First-principles data

nickel monosilicide in Pnma, orthorhombic, isolated [010] nanowire with a diameter of 1 nm, made, wire stoichiometry Ni₁₁Si₁₁, 22 atoms in the 1D unit cell
functional: RPBE on rescaled r2SCAN geometries
density of states at the Fermi level: 0.521 states/(eV atom)

TiAl in P4/mmm, free-standing 0.63 nm diameter [001] nanowire, indices of the four-atom cell, 8 atoms per repeat, as Al4Ti4
functional: PBEsol on rescaled r2SCAN geometries
remark: not checked against measurements
excess energy over the bulk crystal (0 K): 1.365 eV/atom
excess energy per nominal surface area (0 K): 2.19 J/m²